Calculated properties

hybrid DFT (HSE06) gives C on O's site next to S on O's site in beta-Ga2O3 (space group C2/m) (remark: C_O–S_O(+6) may not be converged; the host may rearrange around C_O–S_O(+6)) a spin magnetic moment in the +6 charge state of 0 μB.

hybrid DFT (HSE06) gives Bi on the S site in AcBi3S6 (space group P21/m, monoclinic) (2e Wyckoff site, (x, y, z) = (0.1, 0.25, 0.93)) (remark: further charges may be stable) a (+3/0) charge transition level above the VBM of 0.65 eV, a (+3/0) charge transition level below the CBM of 1.39 eV, a (0/-1) charge transition level above the VBM of 0.76 eV and a (0/-1) charge transition level below the CBM of 1.27 eV.

DFT (r2SCAN) gives the EuRu2Si2(1 0 1) surface (space group I4/mmm, tetragonal) (half a layer of Eu termination above Ru) a surface energy γ of 2.12 J/m2.

DFT (r2SCAN) gives beta-tridymite SiO2 (space group P63/mmc) a heat of formation of -3.00 eV atom⁻¹. In the lab, SiO2 (alpha, P3121) shows a formation enthalpy of -910.94 kJ/mol (298 K).

DFT (r2SCAN) gives BaZn(CN2)2 (space group Pbca, orthorhombic) a nearest-neighbour C–N distance of 1.23 Å, a nearest-neighbour Zn–N distance of 1.99 Å and a nearest-neighbour Ba–N distance of 2.87 Å.

DFT (r2SCAN) gives a statistically disordered mixed crystal of SixIr1−xC (x = 0.733) (space group F-43m, cubic) a volume per atom of 10.9 Å^3/atom.

DFT (r2SCAN) predicts that the (1 0 0) face of potassium hydroxide (KOH) (space group P21/c, monoclinic) (H termination above O) has a vertical relaxation of surface hydrogen (negative towards the centre of the slab) of 0.13 Å.

r²SCAN+rVV10 with HSE06 band edges predicts that F substituting for Te in BiSiTe3 (space group R-3, rhombohedral) (remark: further charges may be stable) has an unpaired electron number in the q = +1 state of 0.00 and an unpaired electron number in the q = 0 state of 1.